Calculated properties

PBEsol at r2SCAN's lattice predicts that interstitial C next to interstitial H in diamond cubic Si [Fd-3m] (charge -1, C1 symmetry, local vibrational mode: the 2nd highest of 6, a bend or wag of H across its bond to C) has a harmonic vibrational frequency (64-site supercell, single k-point) of 1013 cm⁻¹.
rev-vdW-DF2 predicts that the band of the O-H stretch of hydrogen-bonded OH bonded to Si (one mode per cell) at the reacting site after the step Hf-O-H* + HfCl4 → Hf-O-HfCl3* + HCl (earlier: HfCl4 binds at O-H and loses Cl as HCl, then H2O replaces the grafted group's Cl with OH, releasing HCl (three times)) on alpha-cristobalite SiO2 (101) surface carrying 4.9 × 10¹⁴ single silanols/cm² (1.6 nm² cell) (remark: such values missed their lab check in r2SCAN+rVV10; the product may have lower forms) has a harmonic normal-mode frequency of 3401 cm⁻¹.